First-principles data

Nb2O5 (C2/m), +3% uniaxial strain along [001], other dimensions held by DFT (r2SCAN) (remark: without LO-TO splitting) => maximum zone-center phonon frequency (no LO-TO splitting) 954 1/cm [expt.: unstrained Nb2O5 (N, C2/m): highest zone-centre phonon 995 cm⁻¹ (298 K)]
RbIrSe₂ (R3̄m) by hybrid DFT (HSE06) (remark: without LO-TO splitting) => maximum zone-center phonon frequency (no LO-TO splitting) 227 1/cm
AlBiS₂ (P2/c) by DFT (PBEsol) (remark: without LO-TO splitting) => maximum zone-center phonon frequency (no LO-TO splitting) 414 1/cm
MgHgTe₂ (P4̄m2) by PET-OMat-S+D3(BJ) (machine-learned potential) (remark: without LO-TO splitting) => maximum zone-center phonon frequency (no LO-TO splitting) 253 1/cm
K₃InBr₄ (I4/mmm) by DFT (r2SCAN) (remark: without LO-TO splitting) => maximum zone-center phonon frequency (no LO-TO splitting) 123 1/cm
Cs2HgGeSe4 (I-42m), -1.2% uniaxial strain along [110] by DFT (r2SCAN) (remark: without LO-TO splitting) => maximum zone-center phonon frequency (no LO-TO splitting) 266 1/cm
CoNi₃Pt₂ (P3m1) by EAM (force field) (remark: without LO-TO splitting) => maximum zone-center phonon frequency (no LO-TO splitting) 300 1/cm
Cs₂RbMg₃H₉ (R3̄m) by LC-ωPBE (remark: without LO-TO splitting) => maximum zone-center phonon frequency (no LO-TO splitting) 1295 1/cm